- Pd3AuZn8 [C2/m]: r²SCAN width of the hyperbolic frequency range 0.00 eV, mean interband ε″ (800–2500 nm) 17
- ordered BaMg0.5Zn0.5Bi2 [I-4m2]: r2SCAN+rVV10 width of the hyperbolic frequency range 1.15 eV, mean interband ε″ (800–2500 nm) 4.5
- Hf2IrN2 [I4/mmm]: r²SCAN width of the hyperbolic frequency range 0.76 eV, mean interband ε″ (800–2500 nm) 2.6
- ScPdIn2 [Cmcm]: r²SCAN width of the hyperbolic frequency range 0.00 eV, mean interband ε″ (800–2500 nm) 32
- Ba2Pd5As4 [Fmmm]: r²SCAN width of the hyperbolic frequency range 0.00 eV, mean interband ε″ (800–2500 nm) 26
- YScPtAu [P4mm]: r²SCAN width of the hyperbolic frequency range 0.00 eV, mean interband ε″ (800–2500 nm) 16
- Y3MgPd4 [P4/mmm]: r²SCAN width of the hyperbolic frequency range 0.00 eV, mean interband ε″ (800–2500 nm) 32
- Ag3Zn3Ga2 [C2/m]: r²SCAN width of the hyperbolic frequency range 0.00 eV, mean interband ε″ (800–2500 nm) 53
- TiTa5Mo6 [Immm]: r²SCAN width of the hyperbolic frequency range 0.00 eV, mean interband ε″ (800–2500 nm) 32
- Mg2Ag3Sn2 [Immm]: r²SCAN width of the hyperbolic frequency range 0.00 eV, mean interband ε″ (800–2500 nm) 34
- ScZn4Ga2 [Cmmm]: r²SCAN width of the hyperbolic frequency range 0.00 eV, mean interband ε″ (800–2500 nm) 37
- La2PdAu3Ge4 [P-4m2]: r²SCAN width of the hyperbolic frequency range 0.00 eV, mean interband ε″ (800–2500 nm) 30